{"compound": "Ag4 Au1 Sn1", "space_group": "C2", "system": "uniaxial strain ε = -1.2% along [001]", "method": "BEEF-vdW", "V/N [Å3/atom]": 19}
{"compound": "Al1 N3 Sc2", "space_group": "Immm", "system": "P = 5 GPa", "method": "hybrid DFT (HSE06)", "V/N [Å3/atom]": 10}
{"compound": "Al2TeSe4", "space_group": "I4/m", "system": "+2% biaxial strain in the (001) plane", "method": "PET-MAD-S 1.6 (machine-learned potential)", "V/N [Å3/atom]": 28}
{"compound": "Cu1 Nb2 Ru1", "space_group": "Fm-3m", "method": "DFT (r2SCAN)", "V/N [Å3/atom]": 16}
{"compound": "In1 Zn1", "space_group": "Fd-3m", "method": "DFT (r2SCAN)", "V/N [Å3/atom]": 21}
{"compound": "Al1 Pt2 Sr1 Ti1", "space_group": "I-4m2", "method": "DFT (r2SCAN)", "V/N [Å3/atom]": 20}
{"compound": "ordered CuS0.25Se0.25Te0.5", "space_group": "P3m1", "system": "biaxial ε∥ = +1%, (10-10) plane", "method": "MACE-MPA-0 (machine-learned potential)", "V/N [Å3/atom]": 23}
{"compound": "Hf4C2AsTe", "space_group": "P-6m2", "method": "DFT (r2SCAN)", "V/N [Å3/atom]": 17}
{"compound": "Cu8SeO3", "space_group": "F-43m", "method": "r2SCAN+D4", "V/N [Å3/atom]": 15}
{"compound": "Na4Be4As3P", "space_group": "Imm2", "method": "PET-MAD-S 1.6+D3(BJ) (machine-learned potential)", "V/N [Å3/atom]": 18}
{"compound": "Ca1 Mg2 P2", "space_group": "P-3m1", "system": "uniaxial strain ε = -3.6% along [0001]", "method": "DFT (r2SCAN)", "V/N [Å3/atom]": 21}
{"compound": "Cd1 Te3 Zn2", "space_group": "Cmc21", "method": "Stillinger-Weber (force field)", "V/N [Å3/atom]": 30}
{"compound": "LaZnSi", "space_group": "I-4m2", "method": "DFT (r2SCAN)", "V/N [Å3/atom]": 22}
{"compound": "Ga1 Ir2 Ti1", "space_group": "Fm-3m", "method": "hybrid DFT (HSE06)", "V/N [Å3/atom]": 14}
{"compound": "Bi4 Cd1 Ga4 Te1", "space_group": "R3m", "system": "biaxial ε∥ = -1.5%, (11-20) plane", "method": "hybrid DFT (HSE06)", "V/N [Å3/atom]": 32}
{"compound": "O3-type sodium cobalt oxide", "method": "AM05+U", "V/N [Å3/atom]": 9}